According to DD-PBE0 on HSE06 geometries, the vacancy–N complex (Vac<sub>P</sub>–N<sub>P</sub>) in zinc-blende InP (F-43m, cubic) (charge 0, spin 1/2, about C1 symmetry, nucleus: In with 3 P at 2.58 to 2.66 Å and 1 In at 3.24 Å, 4.24 Å from the atom with the most spin) (remark: this charge is never the stable one; the isotropic part lacks core polarization) has an A<sub>iso</sub>(¹¹⁵In) of 746 MHz and a ¹¹⁵In dipolar hyperfine coupling T (A∥ = A<sub>iso</sub> + 2T) of 19.0 MHz.

At the PBEsol on HSE06 geometries level, the N–Ga complex (N<sub>O</sub>–Ga<sub>In</sub>) in bixbyite In<sub>2</sub>O<sub>3</sub> (Ia-3, cubic) (charge +3, spin 1, on the In site with 6 O at a mean 2.19 Å, about C1 symmetry, nucleus: In with 6 O at 2.09 to 2.44 Å, 3.3 Å from the atom with the most spin) (remark: the ground state is unsure; the isotropic part lacks core polarization) shows an A<sub>iso</sub>(¹¹⁵In) of 32.7 MHz and a ¹¹⁵In dipolar hyperfine coupling T (A∥ = A<sub>iso</sub> + 2T) of 3.79 MHz.